Calculated properties

| Crystal | Space group | Case | Method | Remark | Result |
|---|---|---|---|---|---|
| intermetallic Pt2NiCu3 | P-3m1 | biaxially strained by -1% in the (0001) plane | DFT (PBE) | - | strain normal to the (0001) plane 0.848 % |
| vacancy-ordered double perovskite HfCs2Cl6 | - | biaxially strained by -1.5% in the (110) plane | DFT (PBEsol) | - | energy relative to the unstrained cell 1.264 meV/atom; mean in-plane stress, positive in tension -0.359 GPa |
| GaAl2Cr6MgAs3 | P-6m2 | biaxially strained by -1% in the (0001) plane | PET-OMAD-S (machine-learned potential) | - | energy relative to the unstrained cell 3.189 meV/atom; mean in-plane stress, positive in tension -3.799 GPa |
| Y2SiWO8 | I-4 | - | DFT (PBEsol) | doubtful | hole mass (harmonic mean over directions) 3.528 m_e |
| lutetium platinum gallium antimonide (Lu2Pt8GaSb) | R3m | 20 GPa | DFT (PBEsol) | doubtful: the average over energy may be far from the value at the Fermi level itself, and can even change the other way | density of states within about 0.4 eV of the Fermi level 0.431 states/eV per atom |
| hexagonal perovskite NiRbCl3 | - | uniaxially strained by +2% along [0001], zero transverse strain | PBE+U | - | net moment 0.40 μB per atom |
| intermetallic Ru3Co2Ni | P-3m1 | - | r2SCAN meta-GGA | - | density of states within about 0.2 eV of the Fermi level 1.002 states/eV per atom; spin polarisation near the Fermi level 22.14 %; largest spin moment on one atom 2.035 μB |
| In4TeSe2S | Fmm2 | (001) in-plane biaxial strain of -4.5%, no out-of-plane cell relaxation | DFT (PBE) | - | computed band gap 0.00 eV |